Calculated properties

formula; symmetry; theory; remark; result
Nd2TeO6; P212121; r²SCAN; 4f levels left out; calculated electronic band gap 3.94 eV
CaAl2Se2S2; Cccm; r²SCAN shifted to the HSE06 gap; -; "direct absorption onset at α = 1 μm⁻¹ 4.69 eV; calculated blueshift of the absorption onset from the bandgap 0.38 eV; direct absorption onset at α = 10 μm⁻¹ 5.10 eV; α at 589 nm (direct transitions only) 0.00 per μm; ideal solar conversion efficiency of a 0.5 micron thick PV cell without phonon-assisted absorption 0.0 %"
FeCo14Ir; Amm2; r²SCAN; -; "site-resolved magnetic moment (Fe) 2.97 μB; site-resolved magnetic moment (Ir) 0.69 μB"
Rb5EuMo4O16; P2/m; r²SCAN; -; "average Bader volume of Rb 25.0 Å^3; average Bader volume of Eu 16.1 Å^3; average Bader volume of Mo 11.0 Å^3; average Bader volume of O 17.6 Å^3"